Computed values

compound	case	method	remark	result
C₉₆H₅₄ model of a-C:H at 36 at% H	one Xe atom, bottleneck in one amorphous cell, ringed by 21 C atoms, centred 1.62 Å from the closest atom of the unperturbed matrix, shortest contact d(Xe–H) = 2.14 Å	transition-state theory on r²SCAN+rVV10	not checked against measurements; the glass is a bond-switching model; uncertain by an order of magnitude or more; a real film may be far more permeable	base-10 logarithm of the gas permeability of that cell in mol/(m·s·Pa) at 25 °C in the dilute limit -86.0; base-10 logarithm of the gas permeability of that cell in mol/(m·s·Pa) at 200 °C in the dilute limit -59.5; base-10 logarithm of the gas permeability of that cell in mol/(m·s·Pa) at 400 °C in the dilute limit -46.1
densified amorphous SiO2	one Kr atom, at one cell's bottleneck, in a ring of 8 Si and 8 O atoms, centred 1.84 Å from the nearest atom of the undisturbed glass, closest contact Kr to O 2.57 Å	transition-state theory on r²SCAN+rVV10	not checked against measurements; the glass is a bond-switching model; uncertain by an order of magnitude or more; a real film may be far more permeable	base-10 logarithm of the gas permeability of that cell in mol/(m·s·Pa) at 25 °C in the dilute limit -51.2; base-10 logarithm of the gas permeability of that cell in mol/(m·s·Pa) at 200 °C in the dilute limit -37.6; base-10 logarithm of the gas permeability of that cell in mol/(m·s·Pa) at 400 °C in the dilute limit -30.7; base-10 logarithm of the gas permeability of that cell in mol/(m·s·Pa) at 900 °C in the dilute limit -23.7
amorphous hydrogenated silicon carbonitride (a-SiCN:H) containing 39 at.% hydrogen (Si₃₆N₂₂C₂₈H₅₄ model)	one NH3 molecule	transition-state theory on r²SCAN on r²SCAN+rVV10 geometries	not checked against measurements; the glass is a bond-switching model; uncertain by an order of magnitude or more; a real film may be far more permeable; in some cells a lower path may be missing	log10 P (P in mol m⁻¹ s⁻¹ Pa⁻¹, dilute gas, 200 °C, median of 5 cells) -20.9; log10 P (P in mol m⁻¹ s⁻¹ Pa⁻¹, dilute gas, 400 °C, median of 5 cells) -19.1
porous methylated silica glass (SiCOH) containing two CH3 groups per three Si (modeled by Si₂₇C₁₈O₄₅H₅₄)	one CO molecule, bottleneck geometry for a single cell: centre to nearest atom of the empty glass 3.02 Å, shortest guest–glass separation O···H 2.97 Å	transition-state theory on r²SCAN+rVV10	not checked against measurements; the glass is a bond-switching model; a lower path may be missing; the top is approximate, as no saddle converged; uncertain by an order of magnitude or more; a real film may be far more permeable	base-10 logarithm of the gas permeability of that cell in mol/(m·s·Pa) at 25 °C in the dilute limit -11.7; base-10 logarithm of the gas permeability of that cell in mol/(m·s·Pa) at 200 °C in the dilute limit -12.1; base-10 logarithm of the gas permeability of that cell in mol/(m·s·Pa) at 400 °C in the dilute limit -12.2
amorphous hydrogenated silicon carbonitride (a-SiCN:H) containing 21 at.% hydrogen (Si₄₆N₃₂C₂₆H₂₈ model)	one Xe atom	transition-state theory on rev-vdW-DF2 on r²SCAN+rVV10 geometries	not checked against measurements; the glass is a bond-switching model; uncertain by an order of magnitude or more; a real film may be far more permeable; in some cells counted from a lower form of the glass, or the gas only turns or shifts at the saddle	log10 P (P in mol m⁻¹ s⁻¹ Pa⁻¹, dilute gas, 25 °C, median of 5 cells) -91.5; log10 P (P in mol m⁻¹ s⁻¹ Pa⁻¹, dilute gas, 200 °C, median of 5 cells) -63.1; log10 P (P in mol m⁻¹ s⁻¹ Pa⁻¹, dilute gas, 400 °C, median of 5 cells) -48.6
Si₄O₅N₂ with an amorphous structure	one HF molecule, at the bottleneck of one cell, ring of 6 Si, 3 N and 3 O atoms, centered 2.16 Å from the nearest atom of the unperturbed glass, shortest contact H–N 1.48 Å	transition-state theory on r²SCAN+rVV10	not checked against measurements; a learned potential made the glass; may hold only below about 10^3 Pa; for the intact gas, which may also react with the glass; uncertain by an order of magnitude or more; a real film may be far more permeable	base-10 logarithm of the gas permeability of that cell in mol/(m·s·Pa) at 25 °C in the dilute limit -26.2
amorphous silicon oxyfluoride (SiOF) whose F atomic fraction is 7% (represented by Si₃₆F₈O₆₈)	one HF molecule, at the bottleneck of one simulation cell, within a ring of 8 Si and 8 O, centered 2.23 Å from the nearest atom of the unperturbed glass, shortest contact H···O 1.76 Å	transition-state theory on r²SCAN+rVV10	not checked against measurements; the glass is a bond-switching model; may hold only below about 10^4 Pa; uncertain by an order of magnitude or more; a real film may be far more permeable	base-10 logarithm of the gas permeability of that cell in mol/(m·s·Pa) at 25 °C in the dilute limit -13.5
Si₄₀O₄₀N₁₈C₁₀H₁₄ model of amorphous SiOCN with 11 at.% hydrogen	one HCl molecule, one cell's bottleneck, ring composition 10 Si, 3 C, 2 N, 5 O, center 2.26 Å from the nearest unperturbed host atom, shortest guest–host distance 1.34 Å (H–O)	transition-state theory on r²SCAN+rVV10	not checked against measurements; the glass is a bond-switching model; for the intact gas, which may also react with the glass; uncertain by an order of magnitude or more; a real film may be far more permeable	base-10 logarithm of the gas permeability of that cell in mol/(m·s·Pa) at 200 °C in the dilute limit -27.9; base-10 logarithm of the gas permeability of that cell in mol/(m·s·Pa) at 400 °C in the dilute limit -24.2
Si₂₈B₂₄N₅₄C₈H₁₀ model of amorphous SiBCN with 8 at.% hydrogen	one CO2 molecule, bottleneck geometry for a single cell: centre to nearest atom of the empty glass 2.43 Å, shortest guest–glass separation O···H 1.92 Å	transition-state theory on r²SCAN+rVV10	not checked against measurements; the glass is a bond-switching model; for the intact gas, which may also react with the glass; the gas reacts beyond the saddle; uncertain by an order of magnitude or more; a real film may be far more permeable	base-10 logarithm of the gas permeability of that cell in mol/(m·s·Pa) at 200 °C in the dilute limit -21.3; base-10 logarithm of the gas permeability of that cell in mol/(m·s·Pa) at 400 °C in the dilute limit -19.7
amorphous SiO₂ (OH/Si = 1/6, modeled as Si₃₆O₇₅H₆)	one HCl molecule	transition-state theory on r²SCAN+rVV10	not checked against measurements; the glass is a bond-switching model; may hold only below about 10^5 Pa; uncertain by an order of magnitude or more; a real film may be far more permeable; in some cells the top is approximate, as no saddle converged, or a lower path may be missing	log10 P (P in mol m⁻¹ s⁻¹ Pa⁻¹, dilute gas, 25 °C, median of 5 cells) -27.9
organosilicate glass (SiCOH) with one methyl group to three Si (modelled as Si30C10O55H30)	one Cl2 molecule, at one cell's bottleneck, centred 1.67 Å from the nearest atom of the undisturbed glass, closest contact Cl to H 2.56 Å	transition-state theory on r²SCAN+rVV10	not checked against measurements; the glass is a bond-switching model; may hold only below about 10^4 Pa; the top is approximate, as no saddle converged; uncertain by an order of magnitude or more; a real film may be far more permeable	base-10 logarithm of the gas permeability of that cell in mol/(m·s·Pa) at 25 °C in the dilute limit -14.3
OSG network (SiCOH) of composition Si₃₂C₁₆O₄₈H₃₂ whose bridging units are 25% CH₂	one Xe atom	transition-state theory on r²SCAN+rVV10	not checked against measurements; the glass is a bond-switching model; may hold only below about 10^4 Pa; uncertain by an order of magnitude or more; a real film may be far more permeable	log10 P (P in mol m⁻¹ s⁻¹ Pa⁻¹, dilute gas, 25 °C, median of 5 cells) -38.3